First-principles data

[PBE+D3(BJ)] monoclinic S3SeW2 (Cm), at a pressure of 3 GPa: hole mass (harmonic mean over directions) = 0.587 m_e
[DFT-PBE] MnZnSe2 (P3m1): magnetic moment = 1.25 μB/atom
[DFT-r2SCAN] MoTe2, two-dimensional crystal: ionization potential = 5.06 eV
[MACE-MPA-0 (machine-learned potential)] rhombohedral GaInO4Zn (R3m), (0001) in-plane biaxial strain of -1%: volume = 12.1 Å³/atom
[DFT-PBE] Mo2RuCoSi2 (Pmmm), +2.4% biaxial strain in the (001) plane, other dimensions held: mean distance to the nearest neighbour = 2.466 Å, shortest distance from Si to its first shell of neighbours = 2.423 Å, longest distance from Si to its first shell of neighbours = 3.027 Å
[PBE0] tetragonal BaHf2O6Pb (P4/mmm): theoretical band gap = 5.45 eV
[DFT-PBE] tetragonal Hf2KLaO6 (P4/mmm) (remark: doubtful): electron effective mass = 1.25 m_e
[MACE-MPA-0 (machine-learned potential)] tetragonal Ga6LiPd (P4/mmm) (remark: doubtful: it relaxed to a cell whose proportions differ from the given one's by over 8%; without LO-TO splitting): highest zone-center phonon = 229 cm-1
[DFT-PBEsol] monoclinic Al2In5N7 (C2), (001) in-plane biaxial strain of -0.8%: longest distance from In to its first shell of neighbours = 2.166 Å, strain normal to the (001) plane = 0.819 %
[PET-OMat-S (machine-learned potential)] orthorhombic GeNi2PtSi2 (Pmm2): shear modulus (Hill average) = 47.37 GPa, Young's modulus (Hill average) = 129.0 GPa
[DFT-PBEsol] monoclinic Cr3MoO8 (P2/m), uniaxial strain ε = -0.8% along [001]: lattice constant a = 4.536 Å, lattice constant b = 2.882 Å, lattice constant c = 8.951 Å, density = 5.392 g/cm³, mean distance to the nearest neighbour = 1.890 Å, shortest distance from Mo to its first shell of neighbours = 1.898 Å
[DFT (LDA)] AuZnGa (F-43m): density of states within about 0.2 eV of the Fermi level = 0.324 states/eV per atom, mean Fermi velocity = 12.36 10⁵ m/s, shear modulus (Hill average) = 10.82 GPa, Young's modulus (Hill average) = 31.43 GPa, elastic constant C11 = 117.6 GPa, elastic constant C12 = 106.0 GPa
[DFT-PBEsol] trigonal GeNiPd (P3m1), (0001) in-plane biaxial strain of +0.8% (remark: doubtful: it relaxed to a cell whose proportions differ from the given one's by over 8%): density of states within about 0.2 eV of the Fermi level = 0.568 states/eV per atom, energy relative to the unstrained cell = 0.636 meV/atom, mean in-plane stress, positive in tension = 1.278 GPa
[DFT-r2SCAN] Ge9Si (R3m), -1% biaxial strain in the (0001) plane: theoretical band gap = 0.52 eV
[LDA+U] rhombohedral O3SnZn (R32), at a pressure of 2.5 GPa: hole mass (harmonic mean over directions) = 1.708 m_e
[MACE-MPA-0 (machine-learned potential)] VTiNbO6 (Cm), -1.5% biaxial strain in the (001) plane: energy relative to the unstrained cell = 3.851 meV/atom, mean in-plane stress, positive in tension = -3.283 GPa
[PET-OMAD-S (machine-learned potential)] PbAl2ZrO6 (P4/mmm), at 12 GPa: volume = 9.6 Å³/atom
[DFT-PBE] rhombohedral MoN2Nb (R-3m): bulk modulus = 316 GPa
[GFN1-xTB (tight binding)] monoclinic GeNi4Si3 (Pm) (remark: doubtful: it relaxed to a cell whose proportions differ from the given one's by over 8%): shear modulus (Hill average) = 24.64 GPa, Young's modulus (Hill average) = 67.74 GPa
[PBE+D3(BJ)] H6Na2O6Sn, two-dimensional crystal: ionization potential = 5.98 eV
[MACE-MPA-0 (machine-learned potential)] tetragonal C2SiTa2V (I4mm): shear modulus (Hill average) = 97.21 GPa, Young's modulus (Hill average) = 256.4 GPa, elastic constant C11 = 390.0 GPa, elastic constant C12 = 192.7 GPa, elastic constant C13 = 136.4 GPa, elastic constant C33 = 413.2 GPa
[PET-OMAD-S (machine-learned potential)] L12 Co3Nb, (001)-plane biaxial strain: -3%, cell clamped out of plane: lowest optical phonon at the zone centre (negative if imaginary) = 202.9 cm⁻¹
[r²SCAN+D3(BJ)] Al4P3As (R3m): hole mass (harmonic mean over directions) = 0.365 m_e
[GW (G0W0@PBE)] WSeTe (P-6m2): theoretical band gap = 1.02 eV